DFT results

S substituting for Cu at the coincidence interface of Al-terminated θ-CuAl2(001) with Ti(0001), solute coverage 1 atom per 1.08 nm², 3:15 coincidence cell, 15° rotation, Ti strained 0.1% and -3.6%
functional: RPBE
remark: the same calculation in r2SCAN missed its lab check; an idealized interface, with no sites tried inside the Ti; the partner has distorted; the interface was relaxed in a higher electronic state; the conductor would break within itself first
ΔW_sep per solute atom (Rice-Wang), solute on the Ti fracture surface, negative for embrittlement: -1.51 eV

gaseous PdBr, name: palladium monobromide
functional: ωB97M-V//ωB97X-D3(BJ)
Pd 4d AO contribution to the excess-electron MO (optimized anion): 70 %
Br 4p AO contribution to the excess-electron MO (optimized anion): 16 %
Pd 5s AO contribution to the excess-electron MO (optimized anion): 8 %
residual weight of the relaxed anion's extra-electron orbital after projecting out the occupied free-atom shells: 5 %
root-mean-square (RMS) radius of the orbital occupied by the extra electron in the geometry-optimized anion: 1.5 Å

WC (P-6m2, hexagonal), isolated [0001] wire in vacuum, 1.33 nm in diameter,, 38 atoms/cell, cell formula W19C19, 300 K, I ∥ wire axis
functional: PBEsol on rescaled r2SCAN geometries
remark: not checked against measurements; partly reconstructed from the ideal cut; functionals differ widely on its moments; the k-mesh may miscount a channel
ballistic electrical conductance for a chemical potential shift of -0.2 eV: 11.3 G₀
ballistic electrical conductance for a chemical potential shift of -0.1 eV: 10.5 G₀
ballistic electrical conductance for a chemical potential shift of +0.1 eV: 11.5 G₀
ballistic electrical conductance for a chemical potential shift of +0.2 eV: 10.5 G₀

the gas-phase reaction Si(CH3)3(OC(CF3)(CHC(CF3)(O))) → Si(CH3)3(OC(CF3)(CHCO)) + CF3
functional: a collision-limit estimate on CCSD(T)//PBE0-D3(BJ) with Lindemann falloff
remark: not checked against measurements
log k upper limit (base 10, k in s⁻¹) at 300 °C and 100 Pa N2: -11.3

amorphous Ga2O3, O atom (bonded to 3 Ga; to 4 Ga without the defect; 1.69 Å from the defect) at an O vacancy (charge +2; the missing O was bonded to 3 Ga; nearest metals Ga at 1.7 Å, Ga at 2.0 Å, Ga at 2.0 Å, Ga at 3.0 Å and Ga at 3.5 Å)
functional: r2SCAN meta-GGA
remark: not checked against measurements; a learned potential made the glass; includes a lasting rearrangement of the glass; without the cell's charged background, about 0.2 eV higher per unit of positive charge; with the core hole its sign may differ
initial-state O 1s core-level shift (CLS) from the mean O binding energy in the defect-free film: 0.14 eV
ΔE_B(O 1s, initial state) with respect to the same site in the defect-free cell: 0.29 eV

non-crystalline In–Ga–Zn oxide with [In]:[Ga]:[Zn] = 2:2:1, O atom (bonded to 2 In and 1 Ga; 1.85 Å from the defect) at interstitial H (charge +1; as a hydroxyl; nearest metals Ga at 2.4 Å, Ga at 2.4 Å, In at 2.9 Å, In at 3.1 Å and Ga at 3.1 Å)
functional: HSE06 on r2SCAN geometries
remark: such values missed their lab check; a learned potential made the glass
nuclear quadrupole coupling constant C_Q of ¹⁷O: 3.74 MHz

PtSi (Pnma), (111) surface, outer planes as cut: Si/Pt/Si/Si at depths of 0.0/0.3/0.4/0.5 Å, axes: 5.7 × 3.6 × 6.0 Å
functional: RPBE//rev-vdW-DF2
remark: not checked against measurements
surface energy γ (at mid-range chemical potentials): 1.05 J/m²

sodium–silicon neutral-atom pair in isolation, energetically lowest electronic state obtained
functional: scalar-relativistic r2SCAN
excitation energy from the lowest to the next electron configuration found at 1.3 Å: 0.08 eV
excitation energy from the lowest to the next electron configuration found at 1.4 Å: 0.15 eV
excitation energy from the lowest to the next electron configuration found at 1.5 Å: 0.30 eV
excitation energy from the lowest to the next electron configuration found at 1.6 Å: 0.50 eV
excitation energy from the lowest to the next electron configuration found at 2.4 Å: 0.97 eV

amorphous In-Ga-Zn oxide (In:Ga:Zn = 4:1:1), In atom (neighbours O at 2.05, 2.06, 2.13, 2.24 and 2.55 Å; nearest metal In at 3.40 Å; 2.56 Å from the defect) at interstitial H (charge 0; as H on metal; nearest metals In at 2.2 Å, In at 2.6 Å, Ga at 2.6 Å, In at 2.7 Å and In at 3.0 Å)
functional: HSE06 on r2SCAN geometries
remark: a learned potential made the glass; the structure isn't a minimum in HSE06; this form is never the stable one in HSE06
integrated s spin density within the atom's PAW sphere: -0.003 electrons
p spin population ρ_p inside the atom's PAW sphere: -0.001 electrons
on-site d spin population (PAW sphere): 0.002 electrons

gas-phase dissociation InF3(thf) → InF2(thf) + F, thf: tetrahydrofuran
functional: ωB97M-V//ωB97X-D3(BJ)
remark: not checked against measurements
0 K bond dissociation energy: 4.74 eV

adlayer of MeCp on Sc/Si-terminated ScSi(010) (axes c < a < b), simulation cell of 1.16 nm² in the surface plane
functional: rev-vdW-DF2
work function of the adsorbate-covered surface at 0.9 per nm²: 3.07 eV
Bader net charge per adsorbed species (mean) at 0.9/nm²: -0.76 e
work function of the adsorbate-covered surface at 1.7 per nm²: 3.20 eV
Bader net charge per adsorbed species (mean) at 1.7/nm²: -0.75 e
work function of the adsorbate-covered surface at 2.6 per nm²: 3.27 eV
Bader net charge per adsorbed species (mean) at 2.6/nm²: -0.75 e

O vacancy near the amorphous Al2O3/amorphous InGaZn4O7 interface, 0.1 Å into the amorphous Al2O3 from interface 1, total charge +1, reaction: H in the O vacancy → the vacancy + H on a nearby anion
functional: HISS
remark: one path at one site in one model; not checked against measurements
forward energy barrier: 1.75 eV
back-reaction barrier, E_b,rev: 1.08 eV
ΔE = E_final − E_initial: 0.67 eV